Calculated properties

PET-OMat-S (machine-learned potential) predicts that CuAl2AsS2 (space group I-4m2) has a cell volume per atom of 20.2 Å^3/atom.
PBEsol predicts that cubic V7Ge (space group Pm-3, cubic) has a cell volume per atom of 13.0 Å^3/atom.
MACE-MPA-0 (machine-learned potential) predicts that hexagonal Ti4ZnInC2 (space group P-6m2, hexagonal) has a cell volume per atom of 14.6 Å^3/atom.
r²SCAN-L gives rhombohedral PdNiO2 (space group R-3m, rhombohedral) (ε_biax = -0.5% in the (0001) plane) a cell volume per atom of 10.7 Å^3/atom.